Computed values

MeOH adsorbed on bare Si(100), with buckled dimers (p(2×2)), coverage 0.85 per nm², intact; RPA+rSE@PBEsol//r²SCAN+rVV10 (remark: the same calculation in CCSD(T)-corrected RPA+rSE missed its lab check); energy of adsorption, negative when adsorption is favorable: -1.14 eV